formula, space group, system, theory, remark, result
As2 Cs5 Cu1, "R-3m, No. 166", -, DFT-PBEsol, -, electron effective mass m* 0.42 m0
Ba6 Mn1 Ni1, "P-31c, No. 163", -, PET-OMat-S (machine-learned potential), not the ground state, atomic volume 50.1 Å3/atom
Ge1 O4 Sn1, -, isolated sheet, DFT-r2SCAN, -, electron affinity (EA) 5.21 eV
BaCuO2, Cmmm, -, DFT-r2SCAN, without LO-TO splitting, highest Γ-point phonon frequency 528 cm^-1